| Compound | Space group | System | Functional | Calculated minimum vertical band gap [eV] |
|---|---|---|---|---|
| trigonal Fr2ThI6 | #164 | (0001) slab, 13.7 Å film | DFT-r2SCAN | 3.543 |